product complex of the gas-phase ligand exchange Ir(hfac)(CO)2 + AlCl3 → IrCl(CO)2 + Al(hfac)Cl2, singlet; hfac: hexafluoroacetylacetonate | ωB97X-D3(BJ) | Al-O bond distance (bond that forms during the reaction): 1.84 Å | MBO of the Al–O bond that forms in the reaction: 1.38
product adduct in the gas-phase ligand-exchange reaction of HfH(CH3O)3 with AlH3 to give HfH2(CH3O)2 and AlH2(CH3O), S = 0 | ωB97X-D3(BJ) | Al-O bond distance (bond that forms during the reaction): 1.82 Å | MBO of the Al–O bond that forms in the reaction: 0.67
an intermediate of the gas-phase ligand exchange Ru(acac)2(CO)2 + AlH3 → RuH(acac)(CO)2 + AlH2(acac), singlet, with both the old and the new bonds; acac: acetylacetonate | ωB97X-D3(BJ) | Al-O bond distance (bond that forms during the reaction): 1.80 Å | MBO of the Al–O bond that forms in the reaction: 0.79
reactant complex of the gas-phase protolysis Al(CH3CH(CH3)O)(CH3)2 + CH3C(O)OH → Al(CH3C(O)O)(CH3)2 + CH3CH(CH3)OH, S = 0 | ωB97X-D3(BJ) | Al-O bond length (bond that breaks during the reaction): 1.73 Å | Mayer bond order (MBO) of the Al–O bond cleaved during the reaction: 1.05 | H-O bond length (bond that breaks during the reaction): 0.97 Å | Mayer bond order (MBO) of the H–O bond cleaved during the reaction: 0.90 | Al-O bond distance (bond that forms during the reaction): 2.07 Å | MBO of the Al–O bond that forms in the reaction: 0.34